r²SCAN predicts that Na6O5Sn (#107) has an atomic volume of 13.1 A^3/atom.